Within r²SCAN, La₂Rh₄PtB₄ (#69) is found to have an enthalpy of formation of -0.75 eV atom⁻¹.

Gd₂OS₂ (#14) was studied in r²SCAN, where its m_e*[001] equals 2.0 m_0 and its electron m* (∥ b) equals 4.2 m_0.

Bi₆MgNb₃O₁₈ (#1) was studied in r²SCAN, where its m_e* (20° from [100]) equals 2.2 m_0 and its m_e* at 20° from b equals 13 m_0.

Within r²SCAN, Hg₃AsS₄Cl (#186) is found to have an energy spacing of the two uppermost valence bands of 0.42 eV.

Within r2SCAN+rVV10, C₁₅H₁₄N₄O (#2) is found to have an enthalpy of formation of -0.04 eV atom⁻¹.

Li₂S₂O₆·2H₂O (#62) was studied in r2SCAN+rVV10, where its hydrogen 1s occupation number per atom equals 0.4, its centroid of the occupied H 1s PDOS (E_VBM = 0) equals -6.23 eV, its sulfur 3p occupation number per atom equals 1.8, its centroid of the occupied S 3p PDOS (E_VBM = 0) equals -6.26 eV, its oxygen 2p occupation number per atom equals 4.9 and its centroid of the occupied O 2p PDOS (E_VBM = 0) equals -2.81 eV.

Ag₃Ni₃PtO₈ (#12) was studied in r2SCAN+U, where its average Bader volume of Ag equals 20.6 Å3, its average Bader volume of Ni equals 7.9 Å3, its average Bader volume of Pt equals 11.9 Å3 and its average Bader volume of O equals 11.4 Å3.

Within r²SCAN, SrMgAu10 (Pmmm) is found to have a N_4d(E_F) of Sr in states/(eV·Sr atom) of 0.30 and a N_5d(E_F) of Au in states/(eV·Au atom) of 0.073.

Within r2SCAN+rVV10, CuNBr (#14) is found to have an enthalpy of formation of -0.21 eV atom⁻¹.

La2Rh2Au (P4/mbm) was studied in r²SCAN, where its plasma frequency equals 3.36 eV, its v_F,rms equals 3.77 ×10⁵ m/s, its electrical resistivity times electron MFP equals 18.1 ×10⁻¹⁶ Ω m², its lowest Drude plasma frequency equals 3.26 eV, its highest plasma frequency ω_p in any direction equals 3.54 eV and its resistivity × MFP along the best axis equals 17.0 ×10⁻¹⁶ Ω m².

Within r²SCAN, Mg₄Pd₂Ag (#166) is found to have an unscreened Drude plasma frequency ħω_p of 6.30 eV, a minimum unscreened plasma energy over polarizations of 5.97 eV, a lowest plasmon energy of 7.19 eV, a −Re(ε)/Im(ε) at a wavelength of 633 nm of 2.0, a fraction of incident sunlight absorbed by an opaque specimen of 21 % and a visible light transmittance of a 10 nm film of 42 %.

Within r2SCAN+rVV10, HfSeS (P3m1) is found to have a conduction-band effective mass parallel to the ab plane of 0.44 m_0 and a m_e*[001] of 2.2 m_0.

Within r²SCAN, In₅Ga₄Sn₂ (#12) is found to have an average Bader volume of In of 26.3 Å3, an average Bader volume of Ga of 20.3 Å3 and an average Bader volume of Sn of 29.9 Å3.

Sc₃RuZn₈ (#160) was studied in r²SCAN, where its unscreened Drude plasma frequency ħω_p equals 2.54 eV, its minimum unscreened plasma energy over polarizations equals 2.06 eV, its lowest plasmon energy equals 13.80 eV, its −Re(ε)/Im(ε) at a wavelength of 633 nm equals 0.00, its fraction of incident sunlight absorbed by an opaque specimen equals 43 % and its visible light transmittance of a 10 nm film equals 24 %.

Within r²SCAN, Mg₃Pd₃Al (#166) is found to have an elastic constant C11 of 159 GPa, an elastic constant C12 of 81.1 GPa, an elastic constant C13 of 62.8 GPa, an elastic constant C33 of 148 GPa, an elastic constant C44 of 26.2 GPa and an elastic constant C14 of 16.1 GPa.

Within r²SCAN, UCuSn (#194) is found to have a plasma frequency of 1.40 eV, a v_F,rms of 2.18 ×10⁵ m/s, an electrical resistivity times electron MFP of 63.6 ×10⁻¹⁶ Ω m², a lowest Drude plasma frequency of 1.09 eV, a highest plasma frequency ω_p in any direction of 1.53 eV and a resistivity × MFP along the best axis of 56.8 ×10⁻¹⁶ Ω m².